r²SCAN+rVV10 predicts that the 12-formula-unit cell of α-PbO₂-phase TiO₂ containing 4 Zn and 8 Ta in place of Ti atoms (lowest arrangement found, stress-free, space group P-1) (remark: not checked against measurements; the α-PbO2-type cell's phonons weren't tested) has a shortest lattice constant of 4.692 Å, a middle lattice constant of 5.059 Å, a longest lattice constant of 5.690 Å, a volume per formula unit of 33.76 Å³ and a largest displacement from an ideal site of 0.16 Å.